Computed values

Within HISS, a C dangling bond (backed by three Si, a C adatom over a second-layer C) with added F near the interface of nitrided SiO2 on the polar faces of 4H-SiC (depth 0.4 Å in the nitrided amorphous SiO2 from interface 1 with the Si-face (0001) 4H-SiC) (remark: one site in one model; the site was built around H, so may be tight; a lower structure may be missing; not checked against measurements) is found to have a F binding energy at fixed charge state q = +1 (free-atom reference, positive = bound) of 1.21 eV, a F binding energy at fixed charge state q = 0 (free-atom reference, positive = bound) of 4.96 eV, an energy gained on binding a free F atom with the Fermi level at the top of the 4H-SiC valence band of 2.59 eV, an energy cost of removing the bound F as a free atom with EF at mid-gap of 4H-SiC of 3.90 eV and a F binding energy relative to the gas-phase atom (positive when bound, electron chemical potential at the 4H-SiC CBM) of 4.96 eV.

aqueous-phase Si–O bond scission in the SiO2 cluster model Si(OSiH3)2(OH)-OH by HO2⁻ without O–O cleavage in the anion (3 additional explicit H₂O, etchant at 1 mol L⁻¹, associative reaction path) was studied in PBE0-D3(BJ)/SMD//B3LYP-D4 (remark: this method missed its lab check), where its Gibbs energy change ΔG for forming the prereaction complex from the separated reactants at 25 °C equals -22.2 kJ mol⁻¹, its activation free energy from the separated reactants to the first transition state (Si–O bond formation) at 25 °C equals 33.5 kJ mol⁻¹, its ΔG for forming the first intermediate, an adduct, from the separate reactants at 25 °C equals 12.1 kJ mol⁻¹, its ΔG(separated reactants → adduct Int2) at 25 °C equals 47.2 kJ mol⁻¹, its Gibbs free energy of TS3 (Si-O bond cleavage) relative to the separated reactants at 25 °C equals 53.3 kJ mol⁻¹ and its Gibbs energy ΔG of the post-reactive complex relative to the reactants at infinite separation (25 °C) equals -4.7 kJ mol⁻¹.